{"formula": "orthorhombic Ba2 Ca1 O1 P2 Sr1", "sg": "Immm", "xc": "HSE06", "average distance from Ca to its 2 nearest neighbors [Å]": 2.343}